First-principles data

| Crystal | Space group | System | Theory | d_min(Rh–N), q = +2 [Å] | Displacement of Rh from the lattice site in charge state +2 [Å] | d_min(Rh–N), q = +1 [Å] | Displacement of Rh from the lattice site in charge state +1 [Å] | d_min(Rh–N), q = 0 [Å] | Displacement of Rh from the lattice site in charge state 0 [Å] |
|---|---|---|---|---|---|---|---|---|---|
| monoclinic Al3N4Y | Cm | Al-site Rh (Rh_Al), alloy with ordered site occupancy, 2a crystallographic site with 4 adjacent nitrogen atoms, 1.95 Å away on average | hybrid DFT (HSE06) | 1.79 | 0.57 | 1.89 | 0.12 | 1.96 | 0.19 |